{"formula": "LuTeCl", "sg": "Pmmn", "xc": "r2SCAN+rVV10", "formation enthalpy [eV atom⁻¹]": -1.99}
{"formula": "ClInO4W", "sg": "C2/m", "xc": "r2SCAN", "formation enthalpy [eV atom⁻¹]": -2.02}
{"formula": "AuPd8Sb2", "sg": "Cm", "xc": "r2SCAN", "formation enthalpy [eV atom⁻¹]": -0.29}
{"formula": "Mg2TiAl5", "sg": "I4/mmm", "xc": "r2SCAN", "formation enthalpy [eV atom⁻¹]": -0.17}
{"formula": "LiNa2PaS4", "sg": "P2/m", "xc": "r2SCAN", "formation enthalpy [eV atom⁻¹]": -1.67}
{"formula": "BMgNi2Rh", "sg": "P4/mmm", "xc": "r2SCAN", "formation enthalpy [eV atom⁻¹]": -0.36}
{"formula": "MoTaV14", "sg": "Cmmm", "xc": "r2SCAN", "formation enthalpy [eV atom⁻¹]": -0.01}
{"formula": "Cl9Cs3Cu2Hg", "sg": "P-3m1", "xc": "r2SCAN+rVV10", "formation enthalpy [eV atom⁻¹]": -1.47}
{"formula": "MoRhTa2", "sg": "P4/mmm", "xc": "r2SCAN", "formation enthalpy [eV atom⁻¹]": -0.37}
{"formula": "CoNi2Pt", "sg": "Pmm2", "xc": "r2SCAN", "formation enthalpy [eV atom⁻¹]": -0.06}
{"formula": "Ge3InSr4", "sg": "Pmm2", "xc": "r2SCAN", "formation enthalpy [eV atom⁻¹]": -0.69}
{"formula": "Ca2In3Mg6", "sg": "P-62m", "xc": "r2SCAN", "formation enthalpy [eV atom⁻¹]": -0.18}